Computed values

Calculations on Si2B2O7 [P-31m] with r2SCAN yield a net moment of 0.0 μB per atom.

With r2SCAN, we obtain for trigonal Mn2ThO6 [P-31m, no. 162] a net moment of 0.0 μB per atom.

Calculations on cubic KBaSb [F-43m, no. 216] with r2SCAN yield a net moment of 0.0 μB per atom.

With r2SCAN, we obtain for Cs2WNF5 [I4mm] a net moment of 0.0 μB per atom.